Calculated properties

H_i near the SiO2/GaN(1-100) interface (z = 0.9 Å into a-SiO2 (z = 0 at interface 2), nearest bonded atoms 1 O at q = +1 and 1 Si at q = -1) was studied in TASK (remark: one site in one model; its depth differs with its charge; the same calculation in HSE06 missed its lab check), where its transition level above valence band of GaN (+1/-1) equals 2.30 eV.
Within HSE06, Ga vacancy point defect near the junction of GaN(0001) and Al0.5Ga0.5N lattice-coherent with it in the plane (3.6 Å deep in GaN from interface 1, the Ga-polar (0001) face of GaN in contact with Al0.5Ga0.5N, 4-fold N coordinated) (remark: one site in one model; the defect moves or rebonds away from this site; includes a wider rearrangement of the stack; this method missed its lab check) is found to have a transition level above valence band of GaN (+4/+3) of 0.17 eV, a transition level below conduction band of GaN (+4/+3) of 3.04 eV, a transition level above valence band of Al0.5Ga0.5N (+4/+3) of 0.60 eV and a transition level below conduction band of Al0.5Ga0.5N (+4/+3) of 3.55 eV.
C on Ga's site with added H near the interface of Si3N4 on the polar faces of GaN (Ga-face GaN(0001)/Si3N4, interface no. 1, 0.5 Å on the GaN side) was studied in r2SCAN (remark: one site in one model; a metastable level in HSE06; includes a wider rearrangement of the stack; the same calculation in HSE06 missed its lab check), where its transition level above valence band of GaN (+2/+1) equals 1.71 eV and its transition level above valence band of GaN (+1/0) equals 1.59 eV.
the H-decorated V_O near the interface between Al2O3 and GaN(0001) (Ga-face (0001) GaN/a-Al2O3 interface 1, 2.7 Å into the Al2O3) was studied in TASK (remark: one site in one model; the passivant doesn't stay bonded at the defect; includes a wider rearrangement of the stack; its depth differs with its charge; the same calculation in HSE06 missed its lab check), where its transition level above valence band of GaN (+3/+1) equals 1.71 eV.
a Ga vacancy with added 2 H near the interface of Al2SiO5 on GaN(0001) (3.5 Å into the GaN from interface 1, the Ga face, (0001), of GaN against Al2SiO5) was studied in TASK (remark: one site in one model; a metastable level in HSE06; a broken-symmetry spin state; the same calculation in HSE06 missed its lab check), where its transition level above valence band of GaN (+1/0) equals 0.03 eV.
Within HSE06, an interfacial N-vacancy–H complex in the coherently strained Al0.25Ga0.75N/GaN(0001) heterostructure (1.6 Å into the Al0.25Ga0.75N from interface 2, the N face, (000-1), of GaN against Al0.25Ga0.75N) (remark: one site in one model; the passivant doesn't stay bonded at the defect; this method missed its lab check) is found to have a transition level above valence band of GaN (+2/0) of 2.24 eV.
V_Ga near the HfO2/GaN(0001) interface (0.9 Å into the GaN from interface 1 (Ga-face (0001) GaN against HfO2), site bonded to 3 N + 1 O) was studied in r2SCAN (remark: one site in one model; the defect moves or rebonds away from this site; includes a wider rearrangement of the stack; not converged with the cell's size; the same calculation in HSE06 missed its lab check), where its transition level above valence band of GaN (+4/+3) equals 0.20 eV, its transition level above valence band of GaN (+3/+2) equals 1.33 eV, its transition level above valence band of GaN (+2/+1) equals 1.34 eV and its transition level above valence band of GaN (+1/-2) equals 1.22 eV.